First-principles data

* S4SeTe3W4 [Cm]: r2SCAN+D3(BJ) shortest bond length from W to its first coordination sphere 2.436 angstrom, largest W–ligand distance in the first coordination shell 2.701 angstrom
* NbW2S5Te [Cm]: r2SCAN+D3(BJ) shortest bond length from W to its first coordination sphere 2.389 angstrom, largest W–ligand distance in the first coordination shell 2.720 angstrom
* Ta6W [C2/m]: DFT-r2SCAN shortest bond length from W to its first coordination sphere 2.782 angstrom, largest W–ligand distance in the first coordination shell 2.805 angstrom
* C4HfTaW2 [C2/m]: DFT-r2SCAN shortest bond length from W to its first coordination sphere 2.150 angstrom, largest W–ligand distance in the first coordination shell 2.354 angstrom
* Mo2SeTe7W2 [Cm]: r2SCAN+rVV10 shortest bond length from W to its first coordination sphere 2.559 angstrom, largest W–ligand distance in the first coordination shell 2.734 angstrom
* Mo2S2SeTe5W2 [Cm]: HSE06+D3 shortest bond length from W to its first coordination sphere 2.400 angstrom, largest W–ligand distance in the first coordination shell 2.706 angstrom
* Ni2Si2TiW [P2_1/m]: DFT-r2SCAN shortest bond length from W to its first coordination sphere 2.557 angstrom, largest W–ligand distance in the first coordination shell 3.233 angstrom